scheelite-type LaAsO$_{4}$ was studied in HSE06, where its magnetic moment per atom equals 0.00 μB per atom.
Hf2GeSi3 [I-4m2] was studied in r2SCAN, where its magnetic moment per atom equals 0.00 μB per atom.
Y13N15 [P4/nmm] was studied in r2SCAN, where its magnetic moment per atom equals 0.00 μB per atom.
Within rev-vdW-DF2, Sc$_{2}$CCl$_{2}$ [R$\bar{3}$m] is found to have a magnetic moment per atom of 0.00 μB per atom.
Within r²SCAN+rVV10, Hg$_{2}$OCl [P$\bar{1}$] is found to have a magnetic moment per atom of 0.00 μB per atom.
Within r2SCAN, Pa4N5Te3 [I4/mmm] is found to have a magnetic moment per atom of 0.00 μB per atom.
Within r²SCANh, tetragonal SrSnO3 [I4/mcm] is found to have a magnetic moment per atom of 0.00 μB per atom.
La3Mg3Ni2Ag [P-62m] was studied in PBEsol, where its magnetic moment per atom equals 0.00 μB per atom.
Within r2SCAN, Ca3La3RuPd5Sn3 [Amm2] is found to have a magnetic moment per atom of 0.00 μB per atom.
Within r²SCAN+rVV10, LuRb$_{3}$F$_{6}$ [Ia$\bar{3}$] is found to have a magnetic moment per atom of 0.00 μB per atom.
Within r²SCAN+rVV10, In$_{2}$Zn$_{3}$F$_{8}$ [C2/m] is found to have a magnetic moment per atom of 0.00 μB per atom.
Within r2SCAN, MgNi$_{2}$O$_{5}$ [Cmcm] (remark: the magnetic order is undecided) is found to have a magnetic moment per atom of 0.00 μB per atom.
Cs$_{2}$PbC$_{14}$Bi$_{6}$ [P1] was studied in r²SCAN+rVV10, where its magnetic moment per atom equals 0.00 μB per atom.
Within r2SCAN, Nb$_{8}$Cs$_{3}$O$_{12}$ [I4/mmm] (remark: the magnetic order is undecided) is found to have a magnetic moment per atom of 0.02 μB per atom.
Within rev-vdW-DF2, GaKO$_{2}$ [I$\bar{4}$2d] is found to have a magnetic moment per atom of 0.00 μB per atom.
ScY$_{3}$Sb$_{4}$ [Pm$\bar{3}$m] was studied in r²SCAN+rVV10, where its magnetic moment per atom equals 0.00 μB per atom.